Simulation summary

RPBE//r²SCAN+rVV10 predicts that the reaction C2H2(g) → C2H2* (addition to dangling bonds; one C atom bonds to each site) at the two atoms of one dimer (bare Si and bare Si) on clean Si(001)-2×1 (2.36 nm² cell) (remark: r2SCAN+rVV10 missed its lab check on barriers; a barrierless path may exist) has an Ea from the adsorbed state of 0.00 eV, a relative energy of the transition state (zero = separated reactants) of -0.17 eV and a backward reaction barrier of 2.18 eV. r²SCAN+rVV10 gives the reaction H(g) + Cl* → HCl(g) (abstraction by a radical) at a surface Si atom on Cl-covered Si0.5Ge0.5(001)-2×1, strained to the lattice of Si (−2.0%) (2.36 nm² cell) (remark: this method missed its lab check on barriers; one random arrangement of the alloy) an Ea from the adsorbed state of 0.23 eV, a relative energy of the transition state (zero = separated reactants) of 0.18 eV, a reverse activation energy from the adsorbed products of 0.81 eV and an overall barrier height, largest energy difference between any state and a later, higher one, counting desorption of 0.26 eV. ωB97M-V//r²SCAN+rVV10 predicts that the reaction O-H* + GaCl3 → O-GaCl2* + HCl on OH-terminated amorphous SiO2 (4.1 OH nm⁻²) (1.45 nm² of surface per supercell) (remark: r2SCAN+rVV10 missed its lab check on barriers; one patch of a glass that a learned potential made; the adsorbed and transition states count from slightly different forms of the surface; the reference surface relaxed to a lower form; the slab has a lower form) has an activation barrier relative to the adsorbed state of 0.94 eV. HSE06-D3(BJ)//r²SCAN+rVV10 gives the reaction N-H* + RuCp2 → N-Ru(C5H5)* + CpH (first ligand exchange) on β-Si3N4 (0001) surface with NH2 and NH densities of 6.0 and 6.0 nm⁻², respectively (slab model with a 1.50 nm² lateral cell) (remark: r2SCAN+rVV10 missed its lab check on barriers) an Ea from the adsorbed state of 2.85 eV, a relative energy of the transition state (zero = separated reactants) of 2.21 eV, a reverse activation energy from the adsorbed products of 0.62 eV and an overall barrier height, largest energy difference between any state and a later, higher one, counting desorption of 3.34 eV.